First-principles data

With RPBE-D3//r2SCAN+rVV10, we obtain for CoCp(CO)2 adsorbed on amorphous HfO2 with 6.7 OH per nm² (coverage 0.84 per nm², intact) (remark: not checked against measurements; one small patch, and a learned potential made the glass) an E_ad (negative values indicate attraction to the surface) of -0.89 eV.
With r2SCAN+rVV10, we obtain for the reaction Al(Me2amd)2* + F* → Al vacancy + AlF(Me2amd)2(g) (Me2amd = N,N'-dimethylacetamidinate) at a top Al atom (originally bonded to 4 F and 2 O) on amorphous-phase AlOF (restructured surface, 1.39 nm² supercell) (remark: not checked against measurements; a state may be metastable; one site of one small amorphous model) an etch product desorption energy of 4.66 eV.
With rev-vdW-DF2//r2SCAN+rVV10, we obtain for the reaction H* + H* → H2(g) (recombinative desorption) at two neighbouring atoms of a step's edge (Si-H and Si-H) on H-covered Si(001)-2×1 with unrebonded SB steps (4.73 nm² cell) (remark: not checked against measurements; its electronic state is in doubt) a pre-desorption reaction energy (to adsorbed products) of 2.20 eV and an energy required to desorb the gaseous product of 0.06 eV.
Calculations on 5-atom Ti nucleus on a substrate-free MoS₂ monolayer with one S vacancy for every 16 top S sites (adsorbed without reacting with the surface) with rev-vdW-DF2 (remark: the same calculation in r2SCAN+rVV10 missed its lab check; rests on an intact structure that is metastable against reacting with the surface; the flat form isn't level) yield an energy of the heaped or upright form less the flat-lying form of 0.86 eV.
With r2SCAN, we obtain for P impurity in the Σ5 (001) twist GB of bcc Mo (solute at the most compressed Mo site of the GB, 1 atom per 0.99 nm²) (remark: this method missed its lab check) a ΔE_seg (bulk Mo substitutional reference, negative = exothermic segregation) of -1.16 eV.
Calculations on the point defect S_{O} in corundum (aluminium oxide) (N↑ − N↓ equivalent to 0 μB at q = +4 and 1 μB at q = +3) with r2SCAN (remark: it has rearranged away from the named sites; one charge is never the lowest (negative U); an unsure charge correction; this method missed its lab check) yield a (4+/3+) CTL above the VBM of 2.61 eV and a (4+/3+) CTL below the CBM of 4.54 eV.
Calculations on a Zn atom (bonded to 4 O; 3.83 Å from the defect) at an O vacancy (charge 0; the missing O was bonded to 1 In and 3 Zn; nearest metals In at 1.3 Å, Zn at 1.7 Å, Zn at 2.4 Å, Zn at 2.6 Å and Zn at 3.5 Å) in a-InZnO (In:Zn = 1:2) with LAK on r2SCAN geometries (remark: such values missed their lab check; a learned potential made the glass) yield a ⁶⁷Zn quadrupole coupling constant (C_Q) of -15.3 MHz.
With r2SCAN+rVV10, we obtain for polar orthorhombic (Pca21) ZrO2 with Sb on 18.8% of the cation sites and compensating vacancies on 4.69% of the O sites (stress-free, one quasi-random Zr26Sb6O61 cell, single domain, axis 1 the long one and 3 along the polarization as counted from fluorite) a frozen-ion piezoelectric constant e33 of 0.66 C/m2, an ionic contribution to the piezoelectric coefficient e33 of -1.58 C/m2 and a C33 (clamped-ion) of 378 GPa.
Calculations on the adsorbed product of the step O-H* + Hf(OMe)4 → O-Hf(OMe)3* + MeOH on SiO₂(101) (α-cristobalite, single SiOH: 4.9 nm⁻²) (at a coverage of 0.61/nm²) with r2SCAN on r2SCAN+rVV10 geometries (remark: the product may have lower forms) yield an adsorbate-induced vacuum level shift relative to the adsorbate-free surface of -0.57 eV.
Calculations on an inhibitor layer of methoxytrimethylsilane (bound by SiMe3(OMe) → SiC4H11O* + ½ H2) on clean ruthenium (0001) surface (1.57 nm² supercell) with RPBE//r2SCAN+rVV10 (remark: r2SCAN+rVV10 missed its lab check on layers' densities and losses; a molecule has in effect broken) yield a saturation packing density, limited by available sites or by a loss of over 0.9 eV in energy gain relative to the first molecule of 1.9 molecules per nm².
Calculations on non-polar orthorhombic (Pbcn) HfO2 with Si on 6.25% of the cation sites (clamped to the polar phase's (001) plane at +3% biaxial strain, in its own lowest orientation, one quasi-random Hf30Si2O64 cell) with r2SCAN (remark: not checked against measurements) yield a min(a_pc, b_pc, c_pc) of 4.948 Å, an intermediate pseudocubic lattice parameter of 5.147 Å and a pseudocubic long-axis length of 5.457 Å.
With PBE0-D3(BJ), we obtain for the gas-phase reaction FeCpCl(CO)2 → FeCp(CO)2 + Cl a R(Fe-Cl_LG) in the reactant, LG = leaving group of 2.261 Å, a total Mayer-Wiberg bond order to the leaving ligand of 0.51, a relaxed force constant of the dissociating bond of 172 N/m, a net charge on the dissociating ligand in the undissociated reactant from Bader analysis of -0.58 e and an electronic dissociation energy to unrelaxed fragments of 301 kJ/mol.
With r2SCAN, we obtain for an In atom (with a share of the trapped electrons; neighbours O at 2.19, 2.21, 2.32, 2.36 and 2.38 Å; nearest metal In at 2.89 Å; 3.18 Å from the defect) at interstitial H (charge -1; as a hydroxyl; nearest metals In at 2.7 Å, In at 2.7 Å, In at 2.8 Å, In at 3.0 Å and In at 3.1 Å) in In₂O₃ (amorphous) (remark: a learned potential made the glass; it may ionize in a larger cell; metals trap two of the electrons, and in HSE06 such forms are almost never as stable as charge +1) a sphere-projected s population difference for the same atom (defective minus defect-free) of 0.11.
Calculations on a Ga dangling bond (backed by two As and one O) near the interface of Al2O3 on Ga-terminated GaAs(001) (0.8 Å into the GaAs from interface 1, the upper cation-terminated (001) face of GaAs against Al2O3, total charge 0, reaction: Ga• + H2O → Ga-OH + H) with HISS (remark: one path at one site in one model; the released atom ends up bonded, not free; an end point may not be fully relaxed; the products have a lower arrangement; not checked against measurements) yield a ΔE = E_final − E_initial of 0.53 eV.
Calculations on Lu- and Nb-codoped o-ZrO₂ (Pca2₁), Lu at 12.5% and Nb at 12.5% of the cation sublattice (fully relaxed at zero stress, one Zr₂₄Lu₄Nb₄O₆₄ special quasirandom structure, uniform switching path that exchanges the polar and spacer layers) with PBEsol (remark: not checked against measurements; another path to the same state is lower) yield an energy barrier to polarisation reversal, ΔE_b of 84.0 meV per formula unit.
Calculations on the Rh monomer at an A step (square microfacet) on Cu(111) with transition-state theory on r2SCAN+rVV10 (remark: this method missed its lab check on barriers; the adatom is metastable, as it's lower once it enters or rearranges the surface) yield a periphery-diffusion hopping rate per path along the foot of the step at 25 °C of 9500 s⁻¹, a periphery-diffusion hopping rate per path along the foot of the step at 100 °C of 500000 s⁻¹, a periphery-diffusion hopping rate per path along the foot of the step at 250 °C of 4.6e+07 s⁻¹ and a periphery-diffusion hopping rate per path along the foot of the step at 400 °C of 5.6e+08 s⁻¹.
With r2SCAN, we obtain for H_i in a-In-Ga-Zn-O (In:Ga:Zn = 3:1:1) (168-atom cell, configuration 3) (remark: a learned potential made the glass; not checked against measurements; the RPA puts such levels lower in energy) an energy below the CB edge at which the formation energies of the most stable +1 site and the most stable -1 site cross (hydride only for charge -1) of -1.35 eV.
Calculations on the point defect Fe_{Ge} in α-germanium monotelluride in #160 with HSE06 (remark: spin-orbit coupling matters here, and is left out; less sure for a partly filled d or f shell; a charge may not be stable; this method missed its lab check) yield an acceptor ionization energy (0/-) of 0.67 eV and a (0/-) CTL below the CBM of 0.06 eV.
With ωB97M-V/SMD//B3LYP-D4 with no outer waters, we obtain for WO₂F(OH)₂(H₂O)⁻ (aq) (distorted octahedral structure, 2S + 1 = 1) a bond order between tungsten and fluorine from Wiberg analysis of 0.42, a WBI_min(W–O_oxo) of 1.59, a highest WBI among the W–oxo bonds of 1.60, a W–OH Wiberg bond index of 0.71 and a W–OH2 Wiberg bond index of 0.15.
Calculations on C on Si's site in beta-Si3N4 in P63/m (charge -1, spin 1/2, about C1 symmetry, nucleus: N with 2 Si at 1.62 to 1.63 Å, 2.43 Å from the atom with the most spin) with HSE06 (remark: this charge is never the stable one) yield a p-orbital spin population in the atom's PAW sphere of 0.021 electrons.
With scalar-relativistic r2SCAN, we obtain for a pair of neutral Na and Hg atoms in vacuum (stationary Na atom bombarded by Hg at the stated lab energy, classical treatment, repulsive wall only, lowest state found) (remark: not checked against measurements) a nuclear stopping power per unit atomic number density at 973 eV of 703 eV Å², a nuclear stopping power per unit atomic number density at 2918 eV of 1250 eV Å², a nuclear stopping power per unit atomic number density at 9725 eV of 2140 eV Å² and a nuclear stopping power per unit atomic number density at 29176 eV of 3190 eV Å².
Calculations on an O vacancy with added S near the interface of amorphous HfO2 on amorphous InGaZnO4 (0.8 Å into the amorphous InGaZnO4 from interface 1) with HSE06 (remark: one site in one model; this method missed its lab check) yield a one third of the trace of the 33S hyperfine tensor A, atom with the most spin, charge state +3 of 102.6 MHz.
Calculations on the point defect La_{Al} in cubic Al₂La in #227 with PBEsol + defect scattering theory (remark: not checked against measurements) yield a residual resistivity increase per at.% of defects, dilute limit of 54.0 μΩ cm per at.%.
With r2SCAN, we obtain for the Σ17(334) symmetric tilt grain boundary with rotation axis [1-10] in bcc tantalum (remark: not checked against measurements; a lower structure may exist; may depend on the cell's size) a W_sep of 4.54 J/m^2.
With PBE0-D3(BJ), we obtain for gaseous [CuF]2 a shortest Cu–F bond distance between the central atom and a ligand of 1.729 Å, a largest Cu-F separation between central Cu and a ligand F of 1.905 Å, an intrinsic atomic orbital charge on the central Cu of 0.69 e, a QTAIM charge on the central Cu of 0.65 e and a r(M···M) between the two central atoms of 2.378 Å.
Calculations on the aqueous [Fe(H₂NSO₃)(H₂O)₅]²⁺ ion (octahedral, sextet, ligand bound by 1 sulfuryl O; ligand, in any protonation state: sulfamate) with ωB97M-V/SMD//B3LYP-D4 with 12 explicit outer waters yield a summed IAO partial charge of the outer waters of 0.76 e.
Calculations on wurtzite GaN with Ca on 25% of the cation sites and Ge on 25% of the cation sites (stress-free, one quasi-random Ga24Ca12Ge12N48 cell, single domain) with r2SCAN (remark: not checked against measurements) yield an elastic stiffness constant C11 of 230 GPa, an elastic stiffness constant C12 of 114 GPa, an elastic stiffness constant C13 of 100 GPa, an elastic stiffness constant C33 of 238 GPa and an elastic stiffness constant C44 of 68 GPa.
With RPBE//rev-vdW-DF2, we obtain for H₂* + Br* → HBr* + H* on the silicon-terminated (112) surface of tetragonal WSi₂ (remark: not checked against measurements) a surface reaction energy ΔE, each adsorbate in its own cell of 0.82 eV.
Calculations on gaseous Hf(NCO)4 (name: tetrakis(isocyanato)hafnium) with PBE0-D3(BJ)//ωB97X-D3(BJ) (remark: not checked against measurements) yield a vertical IP of 10.61 eV, an adiabatic ionization potential of 10.53 eV, a vertical first electron affinity of 0.81 eV, an adiabatic electron affinity (EA_a) of 1.20 eV and a vertical electron detachment energy of the anion of 2.63 eV.
Calculations on an In atom (bonded to 6 O; 3.66 Å from the defect) at interstitial H (charge -1; as H on metal; nearest metals Zn at 1.8 Å, In at 1.8 Å, In at 2.6 Å, In at 3.2 Å and Ga at 3.3 Å) in InGaZnO₄ (amorphous) with HSE06 on r2SCAN geometries (remark: such values missed their lab check, which had only other elements; a learned potential made the glass; usually not the lowest form at this charge; includes a lasting rearrangement of the glass) yield a ¹¹⁵In quadrupolar coupling constant C_Q of -338 MHz.
Calculations on a rutile-type TiO₂–SnO₂ superlattice with (101) interfaces (monoclinic Pc, 1:1 cation planes per period, zero-stress geometry, ideal rutile frame) with PBEsol (remark: not checked against measurements; the cell is polar, so this may be a frozen ferroelectric's response; undoped rutile TiO2 comes out much too soft) yield an ionic polarization calculated from formal charges of 13.5 μC/cm2.
With RPBE, we obtain for Rh self-diffusion along the Σ3 (111)[1-10] symmetric tilt grain boundary in fcc Rh (remark: the same calculation in r2SCAN missed its lab check) a Q along [1-10] (formation + migration) of 3.04 eV, a Q along [11-2] (formation + migration) of 3.04 eV and a change in diffusion activation energy from bulk to boundary (direction of lowest activation energy) of -0.40 eV.